Calculated properties

the aqueous cleavage of the Zr-O bond of Zr(OH)3-OZr(OH)3 (a cluster model of ZrO2) by OH⁻, 2 further explicit waters, etchant at 1 mol/L, hydrolysis
functional: ωB97M-V/C-PCM//B3LYP-D4
remark: this method missed its lab check; the metal has fewer neighbors than in many solids, so may react far more easily than its film; the metal may hold too few waters; ωB97M-V's barriers on metals are below measured ones; forms with a further bridge, which can be much lower, were left out
Gibbs energy of activation at 25 °C taken as the largest increase from the reactants or any preceding minimum: 68.9 kJ mol⁻¹
log10 k (Eyring, per bond, k in s⁻¹, 25 °C, 1 M etchant): 0.7

zinc blende Zn0.67Mg0.33O with In on 4.17% of the cation sites and compensating vacancies on 2.08% of the cation sites, stress-free, one quasi-random Zn29Mg16In2O48 cell
functional: r2SCAN+rVV10
remark: not checked against measurements
a: 4.563 Å

non-polar orthorhombic (Pbcn) ZrO2 with S on 6.25% of the anion sites, fully relaxed Zr32O60S4 supercell
functional: HSE06 on r2SCAN+rVV10 geometries
remark: not checked against measurements
total energy difference with respect to the polar Pca2_1 polymorph: -7.9 meV per formula unit

amorphous In-Ga mixed oxide with a molar In-to-Ga ratio of 1:5, O atom (bonded to 1 In and 2 Ga; 2.38 Å from the defect) at an O vacancy holding one H (charge -1; as H on metal; the missing O was bonded to 1 In and 2 Ga; nearest metals Ga at 1.7 Å, In at 1.8 Å, Ga at 2.2 Å, Ga at 3.2 Å and Ga at 3.3 Å)
functional: LAK on r2SCAN geometries
remark: such values missed their lab check; a learned potential made the glass; metals trap two of the electrons, and in HSE06 such forms are almost never as stable as charge +1
C_Q(¹⁷O): 4.73 MHz

AlN, substitutional boron impurity at the aluminum site neighboring a substitutional calcium impurity at the aluminum site (BAl–CaAl), charge +1, spin 1, about C1 symmetry, nucleus: Al with 4 N at 1.87 to 1.90 Å, 4.31 Å from the atom with the most spin
functional: DFT-HSE06
aluminum-27 nuclear quadrupole coupling eQV_zz/h: 6.67 MHz
electric field gradient asymmetry parameter: 0.43
integrated spin magnetization in the atom's Voronoi volume: -0.005 electrons
net s-electron spin within the atom's projector augmented-wave sphere: -0.003 electrons
atomic p spin population ρp (PAW sphere): -0.006 electrons
d-orbital spin population in the atom's PAW sphere: 0.004 electrons

ZnTe (F-43m) with Br on 3.12% of the Te sites (5.6×10²⁰ cm⁻³), periodic array of neutral dopants, at the undoped r2SCAN+rVV10 lattice, no spin-orbit coupling
functional: DFT-r2SCAN
remark: not checked against measurements
EV(doped) − EV(undoped) with the host cores aligned: -0.069 eV
Bloch spectral weight of the VB edge: 97 %
bromine character of the valence band edge: 0.6 %
energy shift of the bottom of the conduction band on doping, with the cores of the host atoms lined up: -0.209 eV
spectral weight retained by the conduction band edge: 75 %
Br contribution to the conduction band minimum: 3.1 %

the reaction Al(CH3)2Cl* → Al(CH3)2* + Cl* on Al-terminated RuAl(100) precovered with 2.5 Me-amd per nm², 1.61 nm² cell, Me-amd: N,N'-dimethylacetamidinate
functional: r2SCAN+rVV10//rev-vdW-DF2
remark: the same calculation in rev-vdW-DF2 missed its lab check on clean surfaces' barriers; the saddle has no imaginary mode on a rigid slab; the layer rearranges into a higher form than its reference, and a lower one may exist; the clean surface's cell may differ in width
transition-state destabilization relative to the clean surface, both energies referenced to the gas (positive = less stable): 0.10 eV

hydroxylated m-HfO2(-111) surface (OH coverage: 2.3 nm⁻² terminal, 2.3 nm⁻² bridging), band of the bend of OH bonded to two Hf (the 2nd highest in wavenumber of 4 such; one mode per cell) at the reacting site after the step O-H* + Si(nPr)Cl3 → O-Si(nPr)Cl2* + HCl, slab model with a cell area of 1.3 nm²
functional: DFT-PBEsol
remark: not checked against measurements; the product may have lower forms
infrared band strength per cell for out-of-plane polarisation: 0.7 km/mol

gaseous C6HF5, name: pentafluorobenzene
functional: binary-encounter-Bethe (BEB) theory on G0W0 levels//ωB97X-D3(BJ)
remark: not checked against measurements
incident electron energy at maximum ionization cross section: 101 eV

(101)-oriented alpha-cristobalite SiO2 with 4.9 Q3 Si-OH surface sites per nm², band of the bend of OH bonded to Si (mixed with the Si-O stretch of OH bonded to Si; one mode per cell) at the reacting site before the step O-Hf(C5H5)(NMe2)(OH)* + H2O → O-Hf(C5H5)(OH)2* + HNMe2 (earlier: HfCp(NMe2)3 binds at O-H and loses NMe2 as HNMe2, then H2O replaces the grafted group's NMe2 with OH, releasing HNMe2), slab model with a cell area of 1.6 nm²
functional: r2SCAN+rVV10
remark: not checked against measurements
infrared band strength per cell for out-of-plane polarisation: 87 km/mol

a shorted capacitor of polar (Pca21) ZrO2 (001) between W(110) electrodes, 8 cation planes thick, bcc W strained to fit the film, abrupt single-domain model, polarization counted from cubic fluorite, with 1/2 O removed for each outermost cation at its top interface, polarized toward the top interface
functional: RPBE on r2SCAN+rVV10 geometries
remark: not checked against measurements; includes any change in the interface's reconstruction
reduction energy of the stoichiometric interface (relative to O2 at 0 K, uncorrected): 3.88 eV per O removed

molybdenite (MoS2) (P6_3/mmc), substitutional selenium impurity at the sulfur site neighboring a hydrogen interstitial defect (Se_S–H_i), 2H, lattice at experimental values, defect charge 0, symmetry C1
functional: DFT-PBEsol
H–S bond length at the defect: 1.446 Å

adsorbate-free W(110) surface, ordered monolayer of the phosphonic acid C7H9O3P (R-PO(OH)2 → RPO3H* + ½ H2, R = benzyl)
functional: optB88-vdW on rev-vdW-DF2 geometries
remark: this kind of calculation missed its lab check
optimal packing density among 3.54, 4.04 and 4.72 (lowest energy per molecule): 4.04 molecules/nm²

AsH3 on clean GaAs(110), non-dissociative adsorption, θ = 0.74 nm⁻²
functional: HSE06-D3//r2SCAN+rVV10
remark: the same calculation in r2SCAN+rVV10 missed its lab check
adsorption energy, defined as E(adsorbate/surface) − E(surface) − E(free adsorbate): -0.84 eV

α-quartz GeO2 (P3_121), substitutional yttrium impurity at the germanium site neighboring a substitutional yttrium impurity at the germanium site (YGe–YGe), charge -1, spin 1/2, about C1 symmetry, nucleus: Y with 6 O at 2.10 to 2.91 Å, part of the defect, 6.58 Å from the atom with the most spin
functional: PBEsol on HSE06 geometries
remark: this charge is never the stable one; the isotropic part lacks core polarization
isotropic hyperfine constant a of yttrium-89: 0.02 MHz
A_dip(⁸⁹Y) (A∥ = A_iso + 2A_dip): -0.01 MHz

added Ni atom in a-In2O3, net charge -1, Fermi energy at midgap, cell average over ground-state sites
functional: PBEsol on r2SCAN geometries
remark: not checked against measurements; a learned potential made the glass; charge or spin leaves the guest in some cells
E_sol vs. bulk Ni: 0.64 eV
E_sol vs. isolated Ni atom: -4.82 eV

dissociation of adsorbed MoO2F2 into adsorbed MoOF2 and O on CO-precovered Mo(110) (10.7 CO per nm²), periodic surface cell of 1.12 square nanometres
functional: RPBE//rev-vdW-DF2
remark: the layer rearranges into a higher form than its reference, and a lower one may exist; any barrier to entering the layer is left out
ETS relative to the gas-phase reactant: 1.49 eV

In-Ga-Zn oxide (amorphous, 4:1:1 metal atomic ratio), O atom (neighbours Zn at 1.91 Å (which has 4 O), In at 2.07 Å (5 O), In at 2.15 Å (4 O); 3.46 Å from the defect) at an O vacancy (charge 0; the missing O was bonded to 3 In and 1 Zn; nearest metals In at 1.9 Å, In at 2.2 Å, Zn at 2.5 Å, In at 2.6 Å and Ga at 3.2 Å)
functional: DFT-r2SCAN
remark: such values missed their lab check; a learned potential made the glass
C_Q(¹⁷O): 4.86 MHz
quadrupolar asymmetry parameter ηQ: 0.33

In-Ga-Zn oxide (amorphous, 3:2:1 metal atomic ratio), O atom (bonded to 2 In and 1 Ga; 3.66 Å from the defect) at an O vacancy (charge +2; the missing O was bonded to 2 In, 1 Ga and 1 Zn; nearest metals Ga at 2.0 Å, In at 2.1 Å, Zn at 2.2 Å, In at 2.2 Å and In at 3.4 Å)
functional: LAK on r2SCAN geometries
remark: such values missed their lab check; a learned potential made the glass
C_Q(¹⁷O): 4.86 MHz

tetragonal SrTiO3(001) (clean, TiO2-terminated), etch step PF3(g) → F (on 1 Ti) + PF2 (on 1 O and 1 Ti) (PF3 breaking its P-F bond), in-plane supercell area: 1.21 nm2
functional: r2SCAN+rVV10
Bader atomic charge of the reacting titanium atom in the transition-state structure: 2.31 e
Bader atomic charge of the reacting oxygen atom in the transition-state structure: -1.28 e
Bader atomic charge of the reacting phosphorus atom in the transition-state structure: 2.31 e
Bader atomic charge of the reacting fluorine atom in the transition-state structure: -0.81 e

amorphous Ga-Zn mixed oxide with a molar Ga-to-Zn ratio of 5:1, O atom (bonded to 3 Ga; 3.00 Å from the defect) at an O vacancy (charge +2; the missing O was bonded to 3 Ga; nearest metals Ga at 1.5 Å, Ga at 2.0 Å, Ga at 2.8 Å, Ga at 3.0 Å and Ga at 3.4 Å)
functional: HSE06 on r2SCAN geometries
remark: such values missed their lab check; a learned potential made the glass
C_Q(¹⁷O): 6.38 MHz

reaction of Ta(NH2)2I3 with NH3 to form Ta(NH2)3I2 and HI in the gas phase
functional: ωB97M-V//ωB97X-D3(BJ)
remark: this method missed its lab check on activation energies; the saddle lies below the separated products
enthalpic barrier at 298 K from infinitely separated reactants along the singlet reaction path: 18.7 kJ mol⁻¹

reactant complex of the gas-phase abstraction Ru(MeCp)2 + CH3 → Ru(cyclo[C(CH2)CHCHCHCH])(MeCp) + CH4, doublet state
functional: r2SCAN-D4//ωB97X-D3(BJ)
remark: not checked against measurements
relative enthalpy at 298 K (vs. separated reactants): 0.6 kJ mol⁻¹

initially bare MgO (100) (2.8 nm⁻² O → S), reaction O(surface) + 1/2 S2(g) → S(surface) + 1/2 O2(g), in-plane supercell area: 1.41 nm2
functional: rev-vdW-DF2//r2SCAN+rVV10
remark: not checked against measurements
coverage-averaged reaction energy, 0 → this coverage: 2.09 eV

aqueous cleavage of the Si-C bond of Si(OH)F2-CH2SiH3 (a cluster model of SiC or SiCO) by water (helped by NH3), 3 extra explicit H2O, [etchant] = 1 M, associative pathway
functional: LC-ωPBE-D3(BJ)/SMD//B3LYP-D4
remark: this method missed its lab check
Gibbs energy of activation at 25 °C taken as the largest increase from the reactants or any preceding minimum: 146.8 kJ mol⁻¹
log10 k (Eyring, per bond, k in s⁻¹, 25 °C, 1 M etchant): -12.9

ordered Hf0.5Zr0.5O2 (Pc), substitutional fluorine impurity at the oxygen site (FO), O site, 1 Hf + 2 Zr neighbours at a mean 2.11 Å, net moment 1 μB at charge 0 and 0 μB at charge -1
functional: HISS
remark: such values missed their lab check
Franck–Condon shift dFC in charge state 0, from the geometry of charge state -1: 1.45 eV
Huang–Rhys factor in charge state 0, starting from the geometry of charge state -1: 50
effective vibrational energy ħΩ of the charge 0 state along the 0/-1 configuration coordinate: 25 meV
effective vibrational energy ħΩ of the charge -1 state along the 0/-1 configuration coordinate: 28 meV

extra iridium atom in amorphous SiO2 with an OH content of one group per six Si atoms, net charge +1, Fermi energy at midgap, cell average over ground-state sites
functional: r2SCAN+rVV10 on r2SCAN geometries
remark: not checked against measurements; the glass is a bond-switching model; the glass settled further in some cells
E_sol vs. bulk Ir: 4.78 eV
E_sol vs. isolated Ir atom: -2.80 eV

GaAs (F-43m) with F on 6.25% of the As sites (1.4×10²¹ cm⁻³), neutral dopant superlattice, r2SCAN cell parameters of the undoped host, mm2 (C2v) symmetry at the dopant, SOC excluded
functional: LAK on r2SCAN geometries
remark: not checked against measurements; the host is distorted throughout the cell; other states lie between the host-like edges
calculated doped-minus-undoped band gap difference using the host-like band edges: 0.236 eV

SiC (P63mc), Ge on Si's site at the C core of the Frank partial of vacancy type, 4H polytype, Burgers vector 1/4[0001], line along ⟨11-20⟩, fault plane (0001), lowest core structure found, one defect per 12.3 Å of line
functional: DFT-r2SCAN
remark: not checked against measurements
charge transition level ε(+1/0) at the dislocation core, relative to the bulk VBM: 0.87 eV

amorphous Nb2O5, reaction Nb-O + H2S → Nb-SH + H-O of one molecule with one Nb-O bond, lowest found in a search over such bonds
functional: r2SCAN+rVV10
remark: barely checked against measurements; a learned potential made the glass; probably about 0.2 eV too low, to judge by coupled cluster on molecules; the search is unsure in glasses with a metal; the molecule may have easier ways to react; the attacked bond doesn't fully break; a higher saddle may lie on the way
saddle-point energy (isolated molecule + pristine glass taken as zero): -0.08 eV

wurtzite GaN (P63mc), Cr on Ga's site, neutral, 3 unpaired electrons
functional: DFT-HSE06
remark: from a small supercell, whose images affect the defect strongly; the force constants are rough
force constant k of the Cr–N stretch (3 nearest N atoms): 9.0 eV/Å²
Cr–N stretching force constant for the 4th nearest N atom: 5.3 eV/Å²

MgZnO2:Sb (space group Pmc2₁) with Sb substituting 6.25% of Zn, [Sb_Zn] = 1.3×10²¹ cm⁻³, long-range-ordered alloy, q = 0 dopant with periodic images, r2SCAN lattice of the undoped host, site point group m, no SOC
functional: DFT-r2SCAN
remark: the same calculation in HSE06 missed its lab check; another form is close in energy, and other methods may prefer it; the mass is rough, as the band is strongly mixed
electron optical mass: 0.654 m_0
unscreened Drude plasma energy: 1.67 eV